Calculated properties

When Co$_{2}$Fe$_{2}$Mn$_{3}$ (space group Fmmm) is calculated with DFT (PBEsol), the magnetic moment is 1.5 μB per atom.
When Ag$_{2}$CeN$_{2}$ (space group P-3m1) is calculated with PET-OMat-S (machine-learned potential), the lowest optical phonon at the zone centre (negative if imaginary) is 73.24 cm⁻¹.